Computed values

r2SCAN+rVV10 gives a perovskite-type SrTiO3/CaTiO3 superlattice with (001) interfaces (1 and 1 cation planes in turn, stress-free, space group Pmc21) (remark: not checked against measurements) a maximum O displacement from the ideal position of 0.38 angstrom.
harmonic transition-state theory on optB88-vdW//rev-vdW-DF2 gives the reaction Al(C2H5)(Cp)* → Al(Cp)* + C2H5* on Al-terminated γ-TiAl(110) (remark: the same calculation in rev-vdW-DF2 missed its lab check on barriers; the saddle has no imaginary mode on a rigid slab) a 200 °C forward rate constant, log10(k/s⁻¹) of 12.3, a 300 °C forward rate constant, log10(k/s⁻¹) of 12.3, a 400 °C forward rate constant, log10(k/s⁻¹) of 12.4 and a log10 of the backward rate constant in site⁻¹ s⁻¹ at 300 °C and unit coverages of 11.3.
PBE0-D3(BJ)//ωB97X-D3(BJ) gives the gas-phase dissociative ionization e⁻ + Zr(OMe)4(CO) → Zr(OMe)3(CO)⁺ + OCH3 + 2 e⁻ (remark: not checked against measurements) a thermochemical threshold E_th(0 K) of 9.66 eV.
PBEsol gives rock-salt MgO with 2 Be for Mg in 16 formula units (lowest arrangement found, stress-free, space group Cc, pseudocubic axes a ≤ b ≤ c) (remark: not checked against measurements; includes local shifts around the defects) a mean polar displacement Δ_Mg along a of 0.034 angstrom, an average polar displacement of Mg along b of 0.000 angstrom, an average polar displacement of Mg along c of 0.040 angstrom and an ionic polarisation using formal charges of 19.5 μC cm⁻².
PBEsol on HSE06 geometries predicts that the (V_{O} + Ge_{Al}) complex in α-Al2O3 (charge -2, spin 1/2, about C1 symmetry, nucleus: Al with 5 O at 1.78 to 2.19 Å, 2.36 Å from the atom with the most spin) has a quadrupole coupling constant C_Q(²⁷Al) of -12.3 MHz and a N↑ − N↓ in the atom's Voronoi cell of 0.053 electrons.
HSE06 ΔSCF on r2SCAN geometries predicts that an O atom (neighbours Ga at 1.82 Å (which has 4 O), Zn at 2.04 Å (4 O), In at 2.15 Å (5 O); 4.0 Å from the defect) at an O vacancy (charge 0; the missing O was bonded to 2 In and 1 Zn; nearest metals Zn at 1.6 Å, In at 1.9 Å, In at 1.9 Å, Ga at 3.3 Å and Zn at 3.6 Å) in amorphous InGaZnO4 cooled from the melt at 3 K/ps (remark: not checked against measurements; a learned potential made the glass) has an O 1s core-level binding energy shift relative to the O average in the defect-free film of -0.24 eV.
RPBE ΔSCF on r2SCAN+rVV10 geometries predicts that a surface Ru atom (bonded to H, 6 Al and 4 Ru; 0.1 Å above the adsorbate-free surface's top heavy atom; one of 2 alike) beside reacted SiH3(NiPr2) (split into C6H15NSi (on Al and Ru) and 2 × H (on Ru)) on bare RuAl (110) substrate (adsorbate coverage of 1.00 per nm²) (remark: its lab check passed, but had no case like this; its calibration, in a metal, may not carry over; other products may be lower) has a binding energy of the Ru 3d5/2 photoemission line (zero at the Fermi level, calibrated using one measured line) of 278.69 eV.
r2SCAN+rVV10 predicts that a substrate-free HfO2 film 8 cation layers thick, cut parallel to the (110) plane of the monoclinic P21/c crystal (with 1 adsorbed NH3 per face in a 38 Å² surface unit cell) (remark: not checked against measurements) has a ⟨d_bond⟩ in cation layer 1 from the surface (both faces averaged) of 2.083 angstrom, a ⟨d_bond⟩ in cation layer 2 from the surface (both faces averaged) of 2.123 angstrom, a ⟨d_bond⟩ in cation layer 3 from the surface (both faces averaged) of 2.118 angstrom and a ⟨d_bond⟩ in cation layer 4 from the surface (both faces averaged) of 2.124 angstrom.
r2SCAN gives Si substituting for Co at the coincidence interface of Si-terminated CoSi2(111) with β-Si3N4(0001) (interface area per antisite atom 0.49 nm², commensurate at 4:1 surface cells, 0° twist, Si3N4 strains -1.2% / -1.2%) (remark: not checked against measurements; an idealized interface, with no sites tried inside the Si3N4) a segregation energy at the most stable site, relative to a substitutional site in bulk CoSi2 (negative = favorable segregation) of -0.92 eV.
RPBE//rev-vdW-DF2 predicts that the reaction hfac* + CH3OH* → Hhfac* + CH3O* on Ru(0001) (Hhfac: hexafluoroacetylacetone (enol), hfac: hexafluoroacetylacetonate) (remark: a lower minimum lies just before the saddle) has an activation barrier from reactants adsorbed at infinite separation of 0.33 eV.
ωB97X-D3(BJ) gives gaseous Si3H8 (name: trisilane) a centre-to-ligand Si–H distance of 1.487 angstrom, a Si-Si distance (center to ligand) of 2.329 Å, a H-Si-H angle (at the central atom) of 108 degrees, a H-Si-Si angle (at the central atom) of 110 degrees and a Si-Si-Si angle (at the central atom) of 110 degrees.
transition-state theory on ωB97M-V//PBE0-D3(BJ) predicts that the gas-phase reaction Y(OtBu)3 + NH3 → Y(NH2)(OtBu)2 + tBuOH (remark: not checked against measurements; the saddle lies below the separated products; the reactants first form a complex; the barrier from the reactants' complex may be much higher) has a common logarithm of the pseudo-unimolecular rate constant in s⁻¹ at 200 °C with the co-reactant at 100 Pa of -0.7, a common logarithm of the pseudo-unimolecular rate constant in s⁻¹ at 300 °C with the co-reactant at 100 Pa of 0.9 and a common logarithm of the pseudo-unimolecular rate constant in s⁻¹ at 400 °C with the co-reactant at 100 Pa of 2.1.
HSE06-D3(BJ)//r2SCAN+rVV10 gives the etch step (*O)2SiF2 + H2S(g) → (*O)SiF2(SH) + *OH (H2S breaking the Si-O back bond; once the site has reacted with 1 HF) on noncrystalline SiO2 surface with 4.1 OH per 100 Å² (cleavage of the 1.61 Å bond of the Si initially coordinated by F at 1.57 and 1.58 Å and O at 1.60 and 1.61 Å, cell area 1.45 nm²) (remark: not checked against measurements; one patch of a glass that a learned potential made; one site of one small amorphous model; the surface is metastable, as it has a lower form) an adsorption energy of the pre-reaction complex (negative if exothermic) of -0.44 eV, a reaction energy from separated reactants to product of 0.25 eV and a ΔE_rxn (separated reactants → product, best site found) of 0.14 eV.
r2SCAN+rVV10//rev-vdW-DF2 gives SiH* → H* + Si* on Ir(111) (remark: the same calculation in rev-vdW-DF2 missed its lab check; the saddle is mainly another motion than the bond's breaking) an E_a from the adsorbed reactant of 0.75 eV.
ωB97M-V/SMD//B3LYP-D4 gives the third transition state in the aqueous cleavage of the Si-O bond of Si(OH)3-OGa(OH)2(H2O) (a cluster model of a silicate of Ga) by water (helped by H3PO4) (3 further explicit waters, etchant at 1 mol/L, associative path; at this point: 2 H transfers) a WBI(Si–O_leaving) of 0.54, an IAO atomic charge at the Si centre of 1.88 e and a charge of the departing O atom in the intrinsic atomic orbital basis of -0.82 e.
RPBE predicts that a single adatom of Mo on the W(110) substrate capped with one pseudomorphic Ag layer (remark: the same calculation in r2SCAN+rVV10 missed its lab check on metal adatoms; the clean slab's structure differs between functionals; the added element's arrangement is assumed) has an energy change on adsorbing an isolated atom on the surface (negative if bound) of -1.745 eV.
ωB97X-D3(BJ) predicts that gaseous Zr(NH2)3 (name: triamidozirconium) has a ZPVE of 1.975 eV.
DD-PBE0 on HSE06 geometries gives a Fe_{i} center in beta-Si3N4 (charge 0, spin 1, about S6 symmetry, nucleus: Si with 4 N at 1.73 to 1.74 Å, 3.46 Å from the atom with the most spin, mean of 6 alike) a N↑ − N↓ in the atom's Voronoi cell of -0.004 electrons.
RPBE//r2SCAN+rVV10 gives the reaction H2S(g) → S(surface) + H2(g) on bare Al(111) following sulfur adsorption, 1.2 × 10¹⁴ cm⁻² S added (simulation cell with a 0.83 nm² cross-section parallel to the surface) (remark: r2SCAN+rVV10 missed its lab check) an integral reaction energy at this coverage, averaged from zero coverage of -1.44 eV.
r2SCAN-D4/SMD//B3LYP-D4 with 12 explicit outer waters gives the aqueous equilibrium [Al(C10H12N2O8)]⁻ + H2O ⇌ [Al(C10H12N2O8)(OH)]²⁻ + H⁺ (ligand, in any protonation state: ethylenediaminetetraacetate) (remark: the same calculation in ωB97M-V/SMD missed its lab check; the method's mean absolute error on like measurements is 2.6 log units) an acid dissociation constant (pKa) at 25 °C of 4.7.
HSE06 (relaxed in HSE06) predicts that missing oxygen atom in amorphous In-Ga-Zn oxide with In, Ga and Zn in the atomic ratio 1:1:2 (162-atom model no. 6, E_F = E_CBM, chemical potential from ½O2) (remark: a learned potential made the glass; not checked against measurements) has a defect formation energy at the lowest-energy site, q = +2 of 2.76 eV and a defect formation energy at the lowest-energy site, q = 0 of 2.65 eV.
PBEsol predicts that randomly placed Ti vacancies in Ti3Al (space group P63/mmc) (6.2 per 100 lattice sites, or 8% of the Ti sites) has a root-mean-square displacement of atoms from their ideal lattice positions of 0.10 angstrom and a largest principal strain against the perfect crystal at equal volume (in any cell, uncertain by up to 2 points) of 1.1 %.
B2GP-PLYP-D3(BJ)//ωB97X-D3(BJ) predicts that the gas-phase dissociative ionization e⁻ + IrMeF2 → IrMeF + F⁺ + 2 e⁻ (remark: not checked against measurements; a ground state's spin is unsure) has a thermochemical threshold E_th(0 K) of 21.86 eV.
rev-vdW-DF2 gives I substituting for one Ta atom at a depth of 4.6 Å in Ta(110) (remark: this method missed its lab check on pure metals) an E_f(I_Ta) vs. HI(g) − 0.5 H2(g) and solid Ta of 1.66 eV.